DFT results

compound & symmetry & case & theory & remark & result \\
\hline
S at the Cu(111)/3C-SiC(111) coincidence interface with Si-terminated SiC & - & 0.72 nm² of interface per solute atom, surface cell ratio 13:9, relative rotation 13.9°, residual SiC strain -1.4% / -1.4% & r²SCAN & this method missed its lab check; an idealized interface, with no sites tried inside the SiC; the conductor would break within itself first & Rice-Wang change in cleavage work per impurity atom (negative when embrittling), impurity left on the Cu side of the cleaved interface -0.84 eV; change in work of separation per area for cleavage that leaves the solute on copper -0.19 J/m2 \\
bare (0001) face of ruthenium & - & (cyclopentadienyl)tris(dimethylamido)hafnium adsorbed on a full inhibitor layer of pyridine (bound by pyridine → pyridine*; 2.5 per nm²), less one molecule per cell,, surface cell area 1.57 nm² & optB88-vdW//r2SCAN+rVV10 & not checked against measurements & molecular adsorption energy (negative if bound) -1.67 eV \\
gaseous GaH2F & - & name: fluorodihydridogallium & r2SCAN-D4//ωB97X-D3(BJ) & not checked against measurements & IP_ad (cation rearranges during geometry optimization) 9.38 eV; adiabatic electron affinity 0.60 eV; anion VDE 1.50 eV \\
gas-phase reaction ZnH(OiPr) → Zn(OiPr) + H & - & - & CCSD(T)//PBE0-D3(BJ) & - & bond strength as the dissociation enthalpy at T = 298 K 346.1 kJ/mol \\
aqueous cleavage of the Si-Si bond of SiH(OH)-SiH2 in the ring SiH(OH)(SiH2)3 (a cluster model of amorphous silicon) by HF & - & associative attack at 1 molar etchant, with 3 more water molecules included explicitly & ωB97M-V/SMD//B3LYP-D4 & this method missed its lab check & Gibbs free energy of the reactant complex relative to the separated reactants at 25 °C 21.7 kJ/mol; Gibbs free energy of the first transition state (Si-F bond formation and H transfer) relative to the separated reactants at 25 °C 54.6 kJ/mol; G(first intermediate, adduct) − G(separated reactants) at 25 °C 38.1 kJ/mol; relative Gibbs energy of TS2 (Si-Si cleavage, 25 °C, separated reactants = 0) 48.9 kJ/mol; Gibbs free energy of the second intermediate (bond cleaved, new group on the central atom) relative to the separated reactants at 25 °C 15.5 kJ/mol; ΔG$_{PC}$ relative to isolated reactants (T = 25 °C) -136.6 kJ/mol \\
gaseous ReH2⁺ & - & quintet, cation of: rhenium dihydride & ωB97X-D3(BJ) & - & distance from central Re to ligand H 1.634 angstrom; ∠H–Re–H 94 degrees \\
non-crystalline Si$_3$N$_4$ with 4.3 surface NH$_2$ and 4.3 surface NH per square nanometer & - & reaction [C5H7O2]* + HfCpCl3 → Cl* + [C5H7O2]Hf(C5H5)Cl2 (HfCpCl3 = trichloro(cyclopentadienyl)hafnium) at a full inhibitor layer of acetylacetone (enol) (bound by Hacac + NH2* → C5H7O2* + NH3; 3.4 per nm²), less one molecule per cell,, 10 Pa gas pressure, 1.16 nm² cell & transition-state theory on optB88-vdW//r2SCAN+rVV10 & not checked against measurements; its edge-sharing tetrahedra may be unusually reactive; one patch of a glass that a learned potential made; the slab has a lower form; with estimated vibrations & log10 of the net rate per site in s⁻¹ at 150 °C, for this reaction in the absence of competing ones -17.7; log10 of the net rate per site in s⁻¹ at 250 °C, for this reaction in the absence of competing ones -15.1; log10 of the net rate per site in s⁻¹ at 350 °C, for this reaction in the absence of competing ones -13.2 \\
decomposition of chemisorbed or physisorbed AlClI$_3$ to surface-bound AlI$_3$ and Cl on Al/Co-terminated CoAl(110) & - & - & harmonic transition-state theory on r2SCAN+rVV10//rev-vdW-DF2 & the same calculation in rev-vdW-DF2 missed its lab check on barriers; a lower path, on which other bonds change too, may exist; the saddle is mainly another motion than the bond's breaking; the slab's lower magnetic state isn't used & base-10 logarithm of the forward reaction rate constant in s⁻¹ at 200 °C 5.4; base-10 logarithm of the forward reaction rate constant in s⁻¹ at 300 °C 6.6; base-10 logarithm of the forward reaction rate constant in s⁻¹ at 400 °C 7.4 \\
wurtzite aluminium nitride & P6$_3$mc, hexagonal & B-for-Al substitution (B$_{Al}$), q = +1, S = 1/2, approximate Cs symmetry & HSE & - & total spin-up minus spin-down population of the Al atoms 0.01 electrons; total spin-up minus spin-down population of the B atoms 0.00 electrons; total spin-up minus spin-down population of the N atoms 0.99 electrons \\
elementary step Ir(C$_2$H$_4$)$_2$* → Ir(C$_2$H$_4$)* + C$_2$H$_4$* on IrAl(110) with mixed Al/Ir termination & - & - & optB88-vdW//rev-vdW-DF2 & the same calculation in rev-vdW-DF2 missed its lab check & activation barrier relative to the adsorbed reactant 0.75 eV \\
gaseous ClNO2 & - & name: nitryl chloride & PBE0-D3(BJ)//ωB97X-D3(BJ) & not checked against measurements & vertical ionization energy 12.09 eV; adiabatic IP (cation fragments into a weakly bound complex) 10.95 eV; EA_vert 0.56 eV; adiabatic electron affinity (anion strongly elongated) 2.55 eV; anion VDE (highly stretched anion) 3.81 eV \\
the aqueous cleavage of the Si-O bond of Si(OH)3-OSi(OH)3 (a cluster model of SiO2) by water & - & 4 further explicit waters, in pure water, associative path & LC-ωPBE-D3(BJ)/SMD//B3LYP-D4 & this method missed its lab check & ΔG‡(25 °C, largest rise from reactants or any earlier minimum) 78.5 kJ/mol; log10 k (Eyring, per bond, k in s⁻¹, 25 °C, pure water) -1.0 \\
amorphous SiO$_2$ (4.1 OH/nm²) & - & etch step (*O)SiF3 + CF2(g) → SiF3-CF2-*O (CF2 inserting into the Si-O back bond; once the site has reacted with 2 HF), initial Si site coordination: 3 F at 1.56/1.57/1.57 Å + 1 O at 1.60 Å, A$_{cell}$ = 1.45 nm² & r2SCAN+rVV10 & one patch of a glass that a learned potential made; one site of one small amorphous model; the surface is metastable, as it has a lower form & atomic charge of the reacting Si atom at the transition state from Bader analysis 3.35 e; atomic charge of the reacting O atom at the transition state from Bader analysis -1.41 e; atomic charge of the reacting C atom at the transition state from Bader analysis 1.13 e \\
bare, unpassivated (110) NiAl & - & C atom (bonded to 3 H and Si; one of 3 alike) of intact adsorbed SiHMe3, coverage = 1.08/nm2 & r2SCAN on r2SCAN+rVV10 geometries & - & C Bader charge (ground state) -0.78 e \\
substitutional Cl on the O site in amorphous In-Ga-O (In:Ga = 3:1) & - & O site, d(O–Ga) = 1.89, 1.98 Å and d(O–In) = 2.15, 2.45 Å in the defect-free cell, E$_F$ = E$_{CBM}$, chemical potentials from ½Cl$_2$ and ½O$_2$ & HSE & a learned potential made the glass; not checked against measurements; one site in one model; the ion has left its site, so it's more like an interstitial near a neutral vacancy; includes a lasting rearrangement of the glass & formation energy of the defect in the -1 charge state 5.31 eV \\
silyl-transfer reaction TaCl$_5$ + SiH$_4$ → Ta(SiH$_3$)Cl$_4$ + HCl in the gas phase & - & - & ωB97X-D3(BJ) & - & entropy of reaction at 298 K and 1 bar 18.9 J/(mol K); reaction zero-point energy change ΔE$_{ZPE}$ -2.3 kJ/mol \\
molybdenum & Im$\bar{3}$m, cubic & interstitial carbon atom at the 71° 1/2⟨111⟩ dislocation (mixed character), b = 1/2⟨111⟩, ξ ∥ ⟨111⟩, (110) glide plane, defect repeated periodically every 8.1 Å along the line & r2SCAN on PBEsol geometries & this method missed its lab check in other metals & segregation energy to the dislocation, sign chosen so that positive means attraction 1.50 eV \\
tetragonal (P42/nmc) Hf0.5Zr0.5O2 with Ca on 6.25% of the cation sites and compensating vacancies on 3.12% of the O sites & - & clamped to the polar phase's (001) plane at -2% biaxial strain, in its own lowest orientation, one quasi-random Hf15Zr15Ca2O62 cell & DFT-LDA & not checked against measurements; the tetragonal cell is distorted, and is tetragonal only on average & average ion-clamped dielectric constant ε$_∞$ 5.22 \\
NH$_2$ on W(110) & - & - & RPBE//rev-vdW-DF2 & the same calculation in rev-vdW-DF2 missed its lab check & formation energy relative to NH$_3$(g) and H$_2$(g) -0.85 eV \\
Si$_2$Cl$_6$ on Si-terminated NbSi$_2$(10$\bar{1}$2) with a preadsorbed CH$_3$O density of 3.9 × 10¹⁴ cm⁻² & - & supercell area of 1.53 nm² & r2SCAN+rVV10//rev-vdW-DF2 & the same calculation in rev-vdW-DF2 missed its lab check on clean surfaces; the surface itself rearranges; the layer rearranges into a higher form than its reference, and a lower one may exist; an adsorbed state may be short-lived & adsorption energy E$_{ads}$ (negative = bound) -0.73 eV \\
hydroxylated (111) surface of MgO with a bridging OH coverage of 13.1 nm⁻² & - & surface O atom (bonded to 3 Mg, and to Si of the adsorbate; 0.2 Å above the adsorbate-free surface's top heavy atom) beside the adsorbed product of the step O-H* + SiMe3(NMe2) → O-SiMe3* + HNMe2, coverage = 1.09/nm2 & r2SCAN on r2SCAN+rVV10 geometries & the product may have lower forms & O Bader charge (ground state) -1.63 e; Bader charge on O in the core-hole state, including the charge of the hole -0.93 e \\
free-standing (001) slab of tetragonal (P42/nmc) Hf$_{0.5}$Zr$_{0.5}$O$_2$ with 6 cation layers & - & Miller indices referred to a 3.6 × 3.6 × 5.2 Å cell, alternating Hf and Zr planes, 2 HF adsorbed per 26 Å² cell on each surface & HSE06 on r2SCAN+rVV10 geometries & not checked against measurements; it may have no barrier to the lower form; sensitive to the arrangement of H; only metastable; the k-mesh can miss a band edge & electron affinity from the bulk CBM, averaged over both surfaces 2.86 eV \\
the aqueous oxidation of the Ge-H bond of GeH(SiH3)F-H (a cluster model of SiGe) by H2O2 & - & 3 further explicit waters, etchant at 1 mol/L, a second alternative to the lowest path found, multistep oxidation & ωB97M-V/C-PCM//B3LYP-D4 & this method missed its lab check; rough, as a constrained structure stands in for a saddle; a closed shell was kept, though an open one is lower; probably too high, as this functional overestimates saddles with a long O-O bond; ωB97M-V's barriers for Ge and SiGe are far above those from measured etch rates & ΔG‡(25 °C, largest rise from reactants or any earlier minimum) 181.3 kJ/mol \\
an In vacancy with added 3 H near the interface of amorphous Al2O3 on amorphous In3GaZn2O8 & - & 2.3 Å into the amorphous In3GaZn2O8 from interface 1 & r²SCAN & one site in one model; not checked against measurements & energy released on binding 3 free H atoms at constant charge 0 13.58 eV; −ΔE for the capture of 3 free H atoms, E$_F$ at midgap of a-In$_3$GaZn$_2$O$_8$ 13.58 eV \\
sapphire (aluminum(III) oxide) & - & La-for-Al substitution (La$_{Al}$), charge +2, spin 1, about C1 symmetry, nucleus: Al with 5 O at 1.78 to 2.01 Å, 2.25 Å from the atom with the most spin, mean of 2 alike & DD-PBE0 on HSE06 geometries & - & e²qQ/h of ²⁷Al -8.06 MHz; net spin within the atom's Voronoi cell -0.007 electrons \\
low-density amorphous structure of InGaZnO$_4$ at 4.75 grams per cubic centimetre & - & In atom (bonded to 5 O at 2.02 to 2.38 Å), sample 3, generated by quenching, no defect introduced & r2SCAN with semicore states & such values missed their lab check, which had only other elements; a learned potential made the glass & C_Q (e²qQ/h) of ¹¹⁵In -385 MHz \\
the gas-phase reaction Ru(cyclo[CHCHCHCHN])(EtCp) + Si(OH)(NH2)3 → Ru(OSi(NH2)3)(EtCp) + cyclo[CHCHCHCHNH] & - & second reactant: a molecular model of a silanol on nitride; surface modeled: silicon nitride & ωB97X-D3(BJ) & - & d(Ru-N) for the reacting bond of reactant 1 2.18 angstrom; Mayer bond order (MBO) of the reactive Ru–N bond in the first reactant 0.42; Ru Hirshfeld charge (first reactant) 0.31 e; R_H–O (reacting bond in reactant 2) 0.96 angstrom; H–O Mayer bond order in the second reactant (reacting bond) 0.94 \\
ferroelectric strontium bismuth tantalum oxide & - & H interstitial (H$_{i}$), Δμ$_i$ = 0 for all elements, relative to the elemental phases & rev-vdW-DF2 with HSE06 band edges & a lower state may be missing; not checked against measurements & energy of defect formation with the Fermi level at the gap centre -0.84 eV; most stable charge state with the Fermi level at midgap 1 e \\
amorphous multicomponent oxide with In, Ga and Zn cations in a mole ratio of 10:1:1 & - & O atom (bonded to 3 In; 3.48 Å from the defect) at an O vacancy holding one H (charge -1; as H on metal; the missing O was bonded to 4 In; nearest metals In at 2.2 Å, In at 2.4 Å, In at 2.5 Å, In at 2.6 Å and In at 2.6 Å) & HSE06 on r2SCAN geometries & such values missed their lab check; a learned potential made the glass; it may ionize in a larger cell; metals trap two of the electrons, and in HSE06 such forms are almost never as stable as charge +1 & C_Q(¹⁷O) 6.50 MHz \\
gas-phase dissociative electron attachment e⁻ + Ti(OEt) → Ti⁻ + OEt & - & - & PBE0-D3(BJ)//ωB97X-D3(BJ) & not checked against measurements; a ground state's spin is unsure; a structure keeps a stray imaginary mode & minimum energy thermochemically required for the reaction at 0 K 3.71 eV \\
H-covered Si(001)-2×1, strained by −3.0% in its plane & - & reaction H(g) + H* → H2(g) (abstraction by a radical) at a surface Si atom, 2.22 nm² cell & r2SCAN+rVV10 & this method missed its lab check on barriers; no saddle was found & activation energy from the start of the reaction path 0.00 eV; max(E$_j$ − E$_i$) over all states i and later states j of the reaction path, including the desorbed state 0.03 eV \\
gaseous ReO2(NH2) & - & name: amidodioxorhenium & ωB97M-V//ωB97X-D3(BJ) & not checked against measurements; spin-contaminated & anion VDE 2.36 eV \\